Computed values

When ScInAl (P$\bar{6}$m2) is calculated with r2SCAN meta-GGA, the calculated bandgap is 0.0 eV.